Computed values

When a Ga atom (bonded to 4 O; 3.37 Å from the defect) at an O vacancy holding one H (charge +1; as H on metal; the missing O was bonded to 2 In and 2 Zn; nearest metals In at 2.0 Å, Zn at 2.2 Å, In at 2.2 Å, Zn at 2.3 Å and Ga at 3.4 Å) in amorphous InGaZnO4 of low density (5.24 g/cm³) is calculated with LAK on r2SCAN geometries (remark: such values missed their lab check; a learned potential made the glass), the ⁷¹Ga NMR quadrupolar coupling parameter C_Q is 23.9 MHz.